Task: estimate the r2SCAN+rVV10//rev-vdW-DF2 result for splitting of SiCl2CH3* into co-products CH3* and SiCl2* on the (0001) face of ruthenium (remark: the same calculation in rev-vdW-DF2 missed its lab check).
Answer: forward barrier E_a,fwd, referenced to the adsorbed reactant 0.71 eV

Task: estimate the rev-vdW-DF2 result for the reaction BH* → B* + H* on Mo(111) (remark: this method missed its lab check).
Answer: forward barrier E_a,fwd, referenced to the adsorbed reactant 0.48 eV